Computed values

At the PBEsol level, the open step along [11-2] on the (111) surface of cubic Pt (platinum) (Fm-3m, no. 225) (unreconstructed, one layer high, from the vicinal (243) surface with terraces 8.3 Å wide, for the Pt atom with 11 neighbours within 3.32 Å) shows a displacement Δz from the ideal bulk site along the outward normal of the vicinal surface of 0.10 Å, an average bond length change relative to bulk of 0.4 % and a centre of the occupied d band (ε_d − E_F) of -3.11 eV.